First-principles data

r2SCAN gives AlAg [Pmma, orthorhombic] a lattice parameter a of 4.769 Å, a b of 2.821 Å, a unit-cell parameter c of 4.855 Å, a ρ of 6.856 g/cm³ and a mean nearest-neighbour distance of 2.801 Å.
LDA gives InSbS3 [Pmn21] (on the lattice of BiSbS3) (remark: doubtful: a control may not isolate what it is meant to, or may not be quite as described) a theoretical minimum direct band gap of 0.700 eV.
SevenNet-l3i5 (machine-learned potential) predicts that ThAg2K2S4 [C2/m, monoclinic] has a lowest Γ-point phonon frequency excluding acoustic modes (imaginary reported as negative) of 48.51 cm⁻¹.
AM05 predicts that Sr2CdO3 [I4/mmm] has a bulk modulus K of 94 GPa.